Computed values

| Compound | Case | Functional | Remark | Longest intra-adsorbate Al-H bond length [Å] |
|---|---|---|---|---|
| AlH3(N(CH3)3) adsorbed on Al-terminated Al3Ti(110) precovered with 7.1 CH3 per nm² | cell cross-section 1.4 nm^2 | rev-vdW-DF2 | an adsorbed state may be short-lived; the layer has a lower arrangement that the search missed; the search may have missed a lower arrangement of the layer; the layer is metastable | 1.91 |